First-principles data

| Compound | Symmetry | Case | Functional | Result |
|---|---|---|---|---|
| WS2 | - | PKA on the S sublattice, 2H phase, CN = 3 (W), 150-atom supercell, T = 0 K, r2SCAN+rVV10 lattice parameters, v₀ ∥ [0.7 0.3 -1 0.48], 31° from a bond axis, miss distance 0.8 Å to the S atom 4.4 Å ahead, single MD trajectory, 56.3 eV PKA | r2SCAN molecular dynamics | instantaneous KE of the primary recoil (t = 442.96 fs) 1.39 eV; instantaneous KE of the primary recoil (t = 663.37 fs) 0.17 eV; instantaneous KE of the primary recoil (t = 996.73 fs) 0.19 eV |
| AlAs | F-43m | PKA on the Al sublattice, PKA bonded to 4 As, 144-atom supercell, T = 0 K, recoil about 3° off [100] and 53° from the direction to a bonded neighbor, impact parameter 1.8 Å with the As atom 4.3 Å ahead, single trajectory at a PKA energy of 24.8 eV | r2SCAN molecular dynamics | instantaneous KE of the primary recoil (t = 405.93 fs) 0.09 eV; instantaneous KE of the primary recoil (t = 610.46 fs) 0.44 eV; instantaneous KE of the primary recoil (t = 912.38 fs) 0.11 eV |